Computed values

compound & space group & case & method & computed band-gap energy [eV] \\
\hline
Y4SiGeS2 & I-4m2 & (100) surface, 14.1 Å film & r2SCAN & 0.00 \\
Al$_{4}$Co$_{2}$TaTi & #99 & - & PBEsol & 0.00 \\
MgAuSb & F-43m & - & HSE06 & 0.00 \\
Y2PdAs2 & P63mc & (10-10) surface, 11.0 Å film & HSE06 & 0.00 \\